PET-OMat-S (machine-learned potential) run on CuNiFe2 in Cm, No. 8 finished: ΔEf = 0.08 eV/atom
r2SCAN meta-GGA run on Ni4GeSi in P-6m2 finished: ΔEf = -0.36 eV/atom
r²SCAN+rVV10 run on ReMoS4 in R3m, No. 160 (remark: doubtful: it includes the strain energy of another functional's geometry) finished: ΔEf = -0.71 eV/atom
DFT-LDA run on WTaC in C2/m, No. 12 (remark: doubtful: it includes the strain energy of another functional's geometry) finished: ΔEf = -0.36 eV/atom
DFT-LDA run on Al4AsP3 in P-43m, No. 215 finished: ΔEf = -0.57 eV/atom
BLYP run on CoIrAl2 in P4/mmm (remark: doubtful: it includes the strain energy of another functional's geometry) finished: ΔEf = -0.78 eV/atom
r²SCAN+D3(BJ) run on SiO2 in I-4 (remark: doubtful: it includes the strain energy of another functional's geometry) finished: ΔEf = -3.05 eV/atom; vs observed: SiO2 (alpha quartz, P3121): formation enthalpy = -910.94 kJ/mol
PBE+U run on NiMnMg6O8 in P4/mmm, No. 123 finished: ΔEf = -2.70 eV/atom
rev-vdW-DF2 run on W4PI in P4mm, No. 99 finished: ΔEf = 0.21 eV/atom
DFT-LDA run on hexagonal Ni2Si finished: ΔEf = -0.60 eV/atom; vs observed: Ni2Si (δ, orthorhombic, Pnma): formation enthalpy = -33.6 kcal/mol
GGA-PBEsol run on Ba2SnS4 in Ama2 (remark: doubtful: it includes the strain energy of another functional's geometry) finished: ΔEf = -1.46 eV/atom
PET-OMat-S (machine-learned potential) run on MgCdSTe in R3m, No. 160 finished: ΔEf = -0.82 eV/atom
GGA-PBE run on YScO3 in P3m1 finished: ΔEf = -3.43 eV/atom
MACE-MPA-0 (machine-learned potential) run on InScYN3 in Pm, No. 6 finished: ΔEf = -1.10 eV/atom
MACE-MPA-0 (machine-learned potential) run on Sn2Mg2GeO8 in C2/m, No. 12 finished: ΔEf = -2.05 eV/atom
GGA-PBE run on AlTiLa2S6 in P4/mmm, No. 123 finished: ΔEf = -1.50 eV/atom